Zr2MoRh (space group P4/mmm)
functional: DFT-PBEsol
elastic Debye temperature: 304.1 K